Calculated properties

[r2SCAN] CaLa2As2 (100) surface [P4/mbm, no. 127], 8.0 Å film: density of states within about 0.2 eV of the Fermi energy = 0.711 states/eV per atom
[optPBE-vdW] SrCu2As2 (100) surface [P4/nmm, no. 129], 10.6 Å film: density of states within about 0.2 eV of the Fermi energy = 0.333 states/eV per atom